compound  symmetry  system  experiment  functional  remark  result
ScGaAlN3  P3m1  (11-20) facet, 7.6 Å slab  -  GGA-PBE  -  mean distance to the closest neighbouring atom 2.013 Å; slab thickness between the outermost nuclei 6.301 Å; shortest interatomic distance 1.900 Å
Ta2NbIr  Fm-3m  W_Nb defect, site fraction 1/8  -  r²SCAN  -  unit-cell parameter a 6.437 Å; average of the 8 shortest interatomic distances from the doping site 2.777 Å; relative change in volume per atom -0.110 %
digallium trisulfide  Imm2  (100) facet, 12.6 Å slab  -  GGA-PBE  doubtful: it includes the strain energy of another functional's geometry  surface energy γ 0.31 J/m²
O3-type sodium thiochromite  -  -  -  GGA-PBEsol  -  computed largest energy gap near the Fermi level 0.875 eV; computed energy gap between occupied and unoccupied states 0.875 eV
SrZrO2  R3m  -  -  r²SCAN  -  cell volume per atom 19.2 Å³ per atom
SnGeSiN4  P2_1/m  -  -  DFT-LDA  without LO-TO splitting  highest phonon wavenumber at q = 0 (without LO–TO splitting) 978 cm⁻¹
4H-gallium monoselenide  -  -  GaSe (phase not stated): electron mass 0.17 m_e (in the basal plane, direct-gap conduction band minimum)  rev-vdW-DF2  -  average electron effective mass 0.10 mₑ
BaPtP  P2_13  Va_P[0] defect, supercell of 24 atoms  -  GGA-PBEsol  -  electronic density of states near the Fermi level (within about 0.4 eV) 0.414 states/eV per atom
CaMnO3  Pnma  -  -  MACE-MPA-0 (machine-learned potential)  not the ground state  cell volume per atom 10.9 Å³ per atom
GaBAl2As2Sb2  Cm  (010) facet, 10.0 Å slab  -  GGA-PBEsol  -  surface energy γ 0.63 J/m²
rock-salt SrO  Fm-3m  (110) surface, 9.1 Å film  SrO (Fm-3m): electron affinity 1 eV  HSE  -  CBM depth below vacuum 1.31 eV
Hg2SiO4  Fddd  Ga_Si defect, site fraction 1/4  -  PBE+D3(BJ)  -  net spin magnetic moment per cell 0.985 μB; maximum local spin moment 0.081 μB
Ta2SSe3  P3m1  As substituting for Se (site 3 of 3), 1 in 12  -  r²SCAN  doubtful: it includes the strain energy of another functional's geometry  substitution energy 1.74 eV
Hf3SiO8  Cmmm  (010) facet, 9.9 Å slab  -  GGA-PBEsol  -  mean distance to the closest neighbouring atom 1.872 Å; slab thickness between the outermost nuclei 9.281 Å; shortest interatomic distance 1.694 Å
Ge3C  P-4m2  -  -  GFN1-xTB (tight binding)  -  cell volume per atom 18.3 Å³ per atom
trigonal tellurium  P3_121  (0001) facet, 6.0 Å slab  -  GGA-PBE  -  mean distance to the closest neighbouring atom 3.094 Å; slab thickness between the outermost nuclei 3.374 Å; shortest interatomic distance 3.094 Å
ZrSiC2  R3m  (11-20) facet, 6.6 Å slab  -  PET-OMAD-S (machine-learned potential)  -  surface energy γ 1.41 J/m²
Au2Ag  P-3m1  (0001) surface, 14.1 Å film  -  PBEsol+D3(BJ)  -  electronic density of states near the Fermi level (within about 0.2 eV) 0.276 states/eV per atom
wurtzite HgTe  P63mc  (10-10) surface, 16.0 Å film  bulk HgTe (F-43m): band gap 0.0 eV (300 K)  HSE  -  computed smallest valence-to-conduction band gap at the same k-point 0.778 eV
alpha-quartz silicon(IV) oxide  -  Al_Si defect, site fraction 1/9  -  GGA-PBE  doubtful  unit-cell parameter a 5.098 Å; unit cell dimension c 5.569 Å; relative change in volume per atom 4.653 %
TiGe2  -  (001) film, about 11 Å thick  -  r²SCAN  -  electronic density of states near the Fermi level (within about 0.2 eV) 0.647 states/eV per atom
OsSbSe  P2_1/c  (010) facet, 12.6 Å slab  -  GGA-PBE  -  computed band gap 0.21 eV
Hg3SeTe2  P3m1  (11-20) facet, 9.1 Å slab  -  GGA-PBEsol  -  ionisation energy 5.01 eV
Al2PAs  R3m  -1.2% biaxial strain in the (0001) plane ({111} of the parent cubic lattice)  -  GGA-PBEsol  -  computed largest energy gap near the Fermi level 1.134 eV; computed energy gap between occupied and unoccupied states 1.134 eV
Ga4Se3S  P3m1  S_Se[0] defect (site 4 of 6), 48-atom host supercell, chemical potentials taken from the elemental phases  -  PET-OMat-S (machine-learned potential)  doubtful: it includes the strain energy of another functional's geometry  defect formation energy -0.22 eV
TaCrC2  P-6m2  (11-20) facet, 7.2 Å slab  -  GGA-PBE  doubtful  mean distance to the closest neighbouring atom 2.010 Å; slab thickness between the outermost nuclei 5.948 Å; shortest interatomic distance 1.976 Å
Ru4GeSn3  R3  -  -  GGA-PBEsol  -  E_form -0.10 eV per atom
InAlPAs  R3m  (11-20) facet, 10.3 Å slab  -  GGA-PBE  -  mean distance to the closest neighbouring atom 2.458 Å; slab thickness between the outermost nuclei 9.156 Å; shortest interatomic distance 2.360 Å
InGa2N3  Cm  (010) facet, 15.0 Å slab  -  GGA-PBE  -  ionisation energy 5.24 eV
CsLiS  P6_3/mmc  -  -  HSE06@PBE  -  computed band gap 3.25 eV
orthorhombic zirconium ruthenium phosphide  -  (010) facet, 7.7 Å slab  -  GGA-PBEsol  -  surface energy γ 2.62 J/m²
Mg3ZnO4  Cmmm  neutral Mg vacancy (site 1 of 2), 32-atom cell  -  r²SCAN  -  average outward movement of the atoms coordinating the defect site 0.146 Å; largest host-atom relaxation distance 0.148 Å